Simulation summary

PBEsol on rescaled r²SCAN geometries predicts that cleavage through a sheet of Hf on Co sites in the (111) plane of CoSi2 [Fm-3m] (fluorite-type structure, 2.05 Hf per nm² (1 per 4 primitive surface cells), charge-neutral cell, cleaved between atomic planes 1.53 Å apart, Si-terminated on both sides) (remark: not checked against measurements) has a change in unrelaxed cleavage energy per Hf atom with respect to the pristine crystal of -0.70 eV, a σ_max of the rigid traction–separation curve (estimated at the r²SCAN peak position) of 27.7 GPa and a relative shift of the maximum traction from the pure-crystal value, estimated at the opening of maximum traction in r2SCAN of -4.8 %.